{"compound": "SrCa5Mn4Ga2O16", "space_group": "Pm", "method": "r2SCAN+U", "density of states at the Fermi level [per eV per atom]": 0.098}
{"compound": "ErNiSi2", "space_group": "No. 63", "method": "r2SCAN", "absorptive part of the interband relative permittivity at 3 eV": 14, "absorptive part of the interband relative permittivity at 5 eV": 9.6}
{"compound": "Zr2MoGa2", "space_group": "P4/mbm", "method": "r2SCAN", "color coordinate L*": 75, "CIELAB a* (+ red, − green)": -2, "CIELAB b*": -3, "colour coordinate C* (CIELAB)": 3}
{"compound": "LuCm3V4O16", "space_group": "No. 21", "method": "r2SCAN", "onset of opposite-spin states below the top of the valence band [eV]": 0.17, "conduction band edge splitting ΔE_c between spin channels [eV]": 0.05}
{"compound": "MgInSn6", "space_group": "No. 123", "method": "r2SCAN", "In 5s orbital occupancy per atom": 1.5, "occupied In 5s band centre relative to E_F [eV]": -4.36, "In 5p orbital occupancy per atom": 1.6, "occupied In 5p band centre relative to E_F [eV]": -4.23, "Sn 5s orbital occupancy per atom": 1.7, "occupied Sn 5s band centre relative to E_F [eV]": -6.61}
{"compound": "EuNi2V2O8", "space_group": "No. 148", "method": "r2SCAN+U", "energy above hull (E_hull) [meV/atom]": 56, "density [g cm⁻³]": 5.44}
{"compound": "V4O7F5", "space_group": "P1", "method": "r2SCAN+U shifted to the HSE06 gap", "long-wavelength refractive index": 2.13, "optical dielectric constant": 4.52, "589 nm refractive index": 2.26, "birefringence in the long-wavelength limit": 0.168, "optical anisotropy Δn (589 nm)": 0.234, "direct-transition absorption onset at α = 1 × 10⁴ cm⁻¹ [eV]": 2.21}
{"compound": "Mg6PdGa2", "space_group": "No. 189", "method": "r2SCAN", "resistivity–mean free path product along the worst axis [×10⁻¹⁶ Ω m²]": 14.9}